free-standing wurtzite (P6_3mc) GaN(112̄0) slab with 10 cation layers, with 1 H2O taken up on each face per 29 Å² cell by one-shot HSE06 on r²SCAN+rVV10 orbitals and geometries (remark: not checked against measurements) → energy relative to the bulk wurtzite (P63mc) phase and free H2O at 0 K 141.1 meV per cation
free-standing wurtzite (P6_3mc) ZnO(112̄0) slab with 10 cation layers, with 2 H2O taken up on each face per 29 Å² cell by PBEsol on r²SCAN+rVV10 geometries (remark: not checked against measurements) → energy relative to the bulk wurtzite (P63mc) phase and free H2O at 0 K -61.3 meV per cation
free-standing wurtzite (P6_3mc) AlN(112̄0) slab with 10 cation layers, with 3 H2O taken up on each face per 27 Å² cell by LDA on r²SCAN+rVV10 geometries (remark: not checked against measurements) → energy relative to the bulk wurtzite (P63mc) phase and free H2O at 0 K -438.5 meV per cation